Simulation summary

1. monoclinic Hf2CoRhSb2 [Pm]: r²SCAN number of 5s electrons per antimony atom in filled states 1.5, occupied Sb 5s band center relative to the valence band maximum -10.24 eV, number of 5p electrons per antimony atom in filled states 3.6, occupied Sb 5p band center relative to the valence band maximum -3.66 eV
2. monoclinic Ba4GdPd3O12 [C2/m]: r²SCAN number of 4d electrons per palladium atom in filled states 7.8, E_F-referenced center of mass of the occupied Pd 4d partial DOS -3.96 eV, number of 2p electrons per oxygen atom in filled states 5.0, E_F-referenced center of mass of the occupied O 2p partial DOS -2.28 eV
3. tetragonal Ca2Pd4ZnGe3 [P-4m2]: r²SCAN number of 4d electrons per palladium atom in filled states 9.4, E_F-referenced center of mass of the occupied Pd 4d partial DOS -3.61 eV, number of 3d electrons per zinc atom in filled states 10, E_F-referenced center of mass of the occupied Zn 3d partial DOS -7.50 eV, number of 4s electrons per germanium atom in filled states 1.5, E_F-referenced center of mass of the occupied Ge 4s partial DOS -8.92 eV
4. rhombohedral InTiS2 [R-3m]: r²SCAN number of 5s electrons per indium atom in filled states 1.4, E_F-referenced center of mass of the occupied In 5s partial DOS -4.60 eV, number of 5p electrons per indium atom in filled states 1.5, number of 3d electrons per titanium atom in filled states 2.7, E_F-referenced center of mass of the occupied Ti 3d partial DOS -3.53 eV, number of 3p electrons per sulfur atom in filled states 4.6
5. PaSnBr6 [C2/m]: r2SCAN+rVV10 number of 6d electrons per protactinium atom in filled states 2.2, number of 5f electrons per protactinium atom in filled states 1.8, occupied Pa 5f band center relative to the valence band maximum -1.23 eV, number of 5s electrons per tin atom in filled states 1.9, occupied Sn 5s band center relative to the valence band maximum -6.14 eV, number of 5p electrons per tin atom in filled states 1.4
6. YTa3O9 [P21/m]: r²SCAN number of 4d electrons per yttrium atom in filled states 1.1, occupied Y 4d band center relative to the valence band maximum -2.80 eV, number of 5d electrons per tantalum atom in filled states 2.3, occupied Ta 5d band center relative to the valence band maximum -3.55 eV, number of 2p electrons per oxygen atom in filled states 4.9, occupied O 2p band center relative to the valence band maximum -2.18 eV
7. triclinic C15H11NO2S [P-1]: r2SCAN+rVV10 number of 2p electrons per carbon atom in filled states 2.8, occupied C 2p band center relative to the valence band maximum -4.60 eV, number of 1s electrons per hydrogen atom in filled states 0.7, occupied H 1s band center relative to the valence band maximum -5.28 eV, number of 2p electrons per oxygen atom in filled states 4.6, occupied O 2p band center relative to the valence band maximum -3.47 eV
8. orthorhombic Cd2OS [Cmc21]: r²SCAN number of 4d electrons per cadmium atom in filled states 9.9, occupied Cd 4d band center relative to the valence band maximum -7.48 eV, number of 2p electrons per oxygen atom in filled states 5.3, occupied O 2p band center relative to the valence band maximum -2.46 eV, number of 3p electrons per sulfur atom in filled states 5.2, occupied S 3p band center relative to the valence band maximum -2.10 eV
9. tetragonal Ag9InAl2 [P4/mmm]: r²SCAN number of 4d electrons per silver atom in filled states 9.8, E_F-referenced center of mass of the occupied Ag 4d partial DOS -5.24 eV, number of 5s electrons per indium atom in filled states 1.4, E_F-referenced center of mass of the occupied In 5s partial DOS -6.07 eV, number of 5p electrons per indium atom in filled states 2.6, E_F-referenced center of mass of the occupied In 5p partial DOS -3.40 eV
10. tetragonal Cu6NbVSe8 [P-42m]: r²SCAN number of 3d electrons per copper atom in filled states 9.7, occupied Cu 3d band center relative to the valence band maximum -2.39 eV, number of 4d electrons per niobium atom in filled states 4.2, occupied Nb 4d band center relative to the valence band maximum -3.27 eV, number of 3d electrons per vanadium atom in filled states 3.9, occupied V 3d band center relative to the valence band maximum -2.48 eV
11. hexagonal ZrZn2 [P6/mmm]: r²SCAN number of 4d electrons per zirconium atom in filled states 3.6, E_F-referenced center of mass of the occupied Zr 4d partial DOS -1.65 eV, number of 3d electrons per zinc atom in filled states 9.9, E_F-referenced center of mass of the occupied Zn 3d partial DOS -7.17 eV
12. triclinic C24H24B2O6 [P-1]: r2SCAN+rVV10 number of 2p electrons per carbon atom in filled states 2.8, occupied C 2p band center relative to the valence band maximum -5.34 eV, number of 1s electrons per hydrogen atom in filled states 0.7, occupied H 1s band center relative to the valence band maximum -5.77 eV, number of 2p electrons per boron atom in filled states 1.3, occupied B 2p band center relative to the valence band maximum -5.83 eV
13. orthorhombic RbNb3O6(TeO3)2 [Pbcm]: r²SCAN number of 4p electrons per rubidium atom in filled states 6.0, occupied Rb 4p band center relative to the valence band maximum -8.46 eV, number of 4d electrons per niobium atom in filled states 2.5, occupied Nb 4d band center relative to the valence band maximum -3.51 eV, number of 5s electrons per tellurium atom in filled states 1.3, occupied Te 5s band center relative to the valence band maximum -7.68 eV
14. Tl2ScInF6 [R-3]: r²SCAN number of 6s electrons per thallium atom in filled states 1.8, occupied Tl 6s band center relative to the valence band maximum -3.59 eV, number of 6p electrons per thallium atom in filled states 0.5, occupied Tl 6p band center relative to the valence band maximum -4.00 eV, number of 3d electrons per scandium atom in filled states 1.0, occupied Sc 3d band center relative to the valence band maximum -4.87 eV
15. monoclinic Cu10Hg3Zn2Sn5S20 [C2]: r²SCAN number of 3d electrons per copper atom in filled states 9.7, occupied Cu 3d band center relative to the valence band maximum -1.87 eV, number of 5d electrons per mercury atom in filled states 10, occupied Hg 5d band center relative to the valence band maximum -7.36 eV, number of 3d electrons per zinc atom in filled states 10, occupied Zn 3d band center relative to the valence band maximum -7.40 eV
16. monoclinic PdSbSe3 [P21/m]: r2SCAN+rVV10 number of 4d electrons per palladium atom in filled states 8.9, E_F-referenced center of mass of the occupied Pd 4d partial DOS -3.47 eV, number of 5s electrons per antimony atom in filled states 1.8, E_F-referenced center of mass of the occupied Sb 5s partial DOS -9.34 eV, number of 5p electrons per antimony atom in filled states 2.6, number of 4p electrons per selenium atom in filled states 4.3
17. La3SbO7 [Cmcm]: r²SCAN number of 5d electrons per lanthanum atom in filled states 1.1, occupied La 5d band center relative to the valence band maximum -2.03 eV, number of 4f electrons per lanthanum atom in filled states 0.2, occupied La 4f band center relative to the valence band maximum -1.06 eV, number of 5s electrons per antimony atom in filled states 0.7, occupied Sb 5s band center relative to the valence band maximum -7.56 eV
18. monoclinic Ti4V2Zn3C3 [C2/c]: r²SCAN number of 3d electrons per titanium atom in filled states 2.9, E_F-referenced center of mass of the occupied Ti 3d partial DOS -2.23 eV, number of 3d electrons per vanadium atom in filled states 3.9, E_F-referenced center of mass of the occupied V 3d partial DOS -2.21 eV, number of 3d electrons per zinc atom in filled states 9.9, E_F-referenced center of mass of the occupied Zn 3d partial DOS -6.91 eV
19. orthorhombic Ba2Rh2In [Immm]: r²SCAN number of 5p electrons per barium atom in filled states 5.9, E_F-referenced center of mass of the occupied Ba 5p partial DOS -13.69 eV, number of 4d electrons per rhodium atom in filled states 8.7, E_F-referenced center of mass of the occupied Rh 4d partial DOS -1.80 eV, number of 5s electrons per indium atom in filled states 1.5, E_F-referenced center of mass of the occupied In 5s partial DOS -5.76 eV
20. rhombohedral Sc2Zr4Ti [R3m]: r²SCAN number of 3d electrons per scandium atom in filled states 1.8, E_F-referenced center of mass of the occupied Sc 3d partial DOS -0.97 eV, number of 4d electrons per zirconium atom in filled states 3.1, E_F-referenced center of mass of the occupied Zr 4d partial DOS -1.35 eV, number of 3d electrons per titanium atom in filled states 2.8, E_F-referenced center of mass of the occupied Ti 3d partial DOS -1.25 eV
21. orthorhombic BaCaSn2O6 [Pmn21]: r²SCAN number of 5p electrons per barium atom in filled states 5.9, occupied Ba 5p band center relative to the valence band maximum -9.75 eV, number of 5s electrons per tin atom in filled states 0.6, occupied Sn 5s band center relative to the valence band maximum -6.40 eV, number of 5p electrons per tin atom in filled states 0.9, occupied Sn 5p band center relative to the valence band maximum -3.61 eV
22. orthorhombic Sr2GaGeTe5 [Cmc21]: r2SCAN+rVV10 number of 5s electrons per tellurium atom in filled states 1.8, E_F-referenced center of mass of the occupied Te 5s partial DOS -10.71 eV, number of 5p electrons per tellurium atom in filled states 4.7, E_F-referenced center of mass of the occupied Te 5p partial DOS -2.08 eV
23. monoclinic Y2BiPaO8 [P2/m]: r²SCAN number of 4d electrons per yttrium atom in filled states 1.1, occupied Y 4d band center relative to the valence band maximum -2.56 eV, number of 6s electrons per bismuth atom in filled states 1.2, occupied Bi 6s band center relative to the valence band maximum -8.94 eV, number of 6p electrons per bismuth atom in filled states 1.1, occupied Bi 6p band center relative to the valence band maximum -4.07 eV
24. Rb2Au2SnS4 [P-1]: r2SCAN+rVV10 number of 4p electrons per rubidium atom in filled states 6.0, occupied Rb 4p band center relative to the valence band maximum -10.33 eV, number of 5d electrons per gold atom in filled states 9.6, occupied Au 5d band center relative to the valence band maximum -2.84 eV, number of 5s electrons per tin atom in filled states 1.2, occupied Sn 5s band center relative to the valence band maximum -8.26 eV
25. tetragonal Au2TaAl [P4mm]: r²SCAN number of 5d electrons per gold atom in filled states 9.6, E_F-referenced center of mass of the occupied Au 5d partial DOS -5.27 eV, number of 5d electrons per tantalum atom in filled states 4.2, E_F-referenced center of mass of the occupied Ta 5d partial DOS -2.57 eV, number of 3p electrons per aluminum atom in filled states 2.3, E_F-referenced center of mass of the occupied Al 3p partial DOS -4.50 eV
26. orthorhombic Ac2Te2S [Cmc21]: r2SCAN+rVV10 number of 6d electrons per actinium atom in filled states 1.8, number of 5f electrons per actinium atom in filled states 0.4, occupied Ac 5f band center relative to the valence band maximum -2.33 eV, number of 5s electrons per tellurium atom in filled states 1.6, occupied Te 5s band center relative to the valence band maximum -9.76 eV, number of 5p electrons per tellurium atom in filled states 4.5
27. trigonal Pd2Pt3Zn4 [P-3m1]: r²SCAN number of 4d electrons per palladium atom in filled states 9.5, E_F-referenced center of mass of the occupied Pd 4d partial DOS -2.99 eV, number of 5d electrons per platinum atom in filled states 9.3, E_F-referenced center of mass of the occupied Pt 5d partial DOS -3.05 eV, number of 3d electrons per zinc atom in filled states 10, E_F-referenced center of mass of the occupied Zn 3d partial DOS -7.26 eV
28. monoclinic Hg5I2 [C2/m]: r2SCAN+rVV10 number of 5d electrons per mercury atom in filled states 10, occupied Hg 5d band center relative to the valence band maximum -5.98 eV, number of 5p electrons per iodine atom in filled states 5.5, occupied I 5p band center relative to the valence band maximum -2.06 eV
29. triclinic LiPuO2(AsO4) [P-1]: r²SCAN number of 4p electrons per arsenic atom in filled states 1.2, occupied As 4p band center relative to the valence band maximum -4.85 eV, number of 2p electrons per oxygen atom in filled states 4.6, occupied O 2p band center relative to the valence band maximum -2.69 eV
30. 2H-WS2 [P63/mmc]: r2SCAN+rVV10 number of 5d electrons per tungsten atom in filled states 4.9, occupied W 5d band center relative to the valence band maximum -3.98 eV, number of 3p electrons per sulfur atom in filled states 4.3, occupied S 3p band center relative to the valence band maximum -4.24 eV
31. Mg8Pd2Cu [C2/m]: r²SCAN number of 4d electrons per palladium atom in filled states 9.7, E_F-referenced center of mass of the occupied Pd 4d partial DOS -3.30 eV, number of 3d electrons per copper atom in filled states 9.9, E_F-referenced center of mass of the occupied Cu 3d partial DOS -3.15 eV
32. rhombohedral Ba2TeS [R-3m]: r2SCAN+rVV10 number of 5p electrons per barium atom in filled states 6.0, occupied Ba 5p band center relative to the valence band maximum -12.39 eV, number of 5s electrons per tellurium atom in filled states 1.8, occupied Te 5s band center relative to the valence band maximum -9.16 eV, number of 5p electrons per tellurium atom in filled states 5.4, occupied Te 5p band center relative to the valence band maximum -0.85 eV